Computed values

rhombohedral ordered LiTa₀.₇₅Nb₀.₂₅O₃ (space group R3, rhombohedral) | DFT-r2SCAN | average total dielectric constant (electronic + ionic) 36.7 | average polar optical phonon energy ħω_po 84 meV | average phonon energy ⟨ħω⟩ 47 meV
zinc-blende GaN (space group F-43m) | DFT-r2SCAN | average total dielectric constant (electronic + ionic) 10.0 | average polar optical phonon energy ħω_po 91 meV | average phonon energy ⟨ħω⟩ 52 meV; vs expt.: static permittivity 9.4 (zincblende, 300 K)
zinc-blende BeSe (space group F-43m) | DFT-r2SCAN | average total dielectric constant (electronic + ionic) 7.5 | average polar optical phonon energy ħω_po 71 meV | average phonon energy ⟨ħω⟩ 40 meV
CuGaTeSe (space group Cc) | DFT-r2SCAN | average total dielectric constant (electronic + ionic) 12.8 | average polar optical phonon energy ħω_po 28 meV | average phonon energy ⟨ħω⟩ 18 meV